With PET-MAD-S 1.6 (machine-learned potential), we obtain for CVZr (I4̄2d) a minimum optical phonon frequency ω_min at the Γ point (imaginary modes negative) of 71.26 cm-1.
Calculations on AlLiO₈Se₂ (C2/m) with r2SCAN yield a minimum optical phonon frequency ω_min at the Γ point (imaginary modes negative) of 127.7 cm-1, an average electronic part of the relative permittivity of 2.892 and a zero-frequency electronic refractive index (directional average) of 1.701.
Calculations on LiRhSnTi (F4̄3m) with PET-OMAD-S+D3(BJ) (machine-learned potential) yield a minimum optical phonon frequency ω_min at the Γ point (imaginary modes negative) of 198.0 cm-1.
Calculations on CO₂ (R3̄c) (under 3 GPa pressure) with r²SCAN+D3(BJ) yield a minimum optical phonon frequency ω_min at the Γ point (imaginary modes negative) of 49.06 cm-1.
Calculations on Nb₂Ru (P4/mmm) with r2SCAN yield a minimum optical phonon frequency ω_min at the Γ point (imaginary modes negative) of 77.10 cm-1.
With r2SCAN, we obtain for Cu2HgGeSSe3 (Cm) (at 2 GPa) a minimum optical phonon frequency ω_min at the Γ point (imaginary modes negative) of 33.22 cm-1.
Calculations on CuLu₃O₆ (P1̄) (under uniaxial strain of +3% in the [100] direction, other dimensions fixed) with PBEsol yield a minimum optical phonon frequency ω_min at the Γ point (imaginary modes negative) of 71.49 cm-1.
Calculations on H₂S₃SeY₂ (Pm) (ε_[010] = -0.75%, uniaxial) with rVV10 yield a minimum optical phonon frequency ω_min at the Γ point (imaginary modes negative) of 60.73 cm-1.
Calculations on MoVZr (P3m1) (using the ZrNbMo cell parameters) with r2SCAN yield a minimum optical phonon frequency ω_min at the Γ point (imaginary modes negative) of 128.4 cm-1.
Calculations on MnPd₅ (P6̄2m) with r2SCAN (remark: not the ground state) yield a minimum optical phonon frequency ω_min at the Γ point (imaginary modes negative) of 98.50 cm-1.
With HSE06, we obtain for Ba2As (I4/mmm) a minimum optical phonon frequency ω_min at the Γ point (imaginary modes negative) of -41.35 cm-1.
Calculations on epsilon-InSe with rVV10 yield a minimum optical phonon frequency ω_min at the Γ point (imaginary modes negative) of 19.02 cm-1.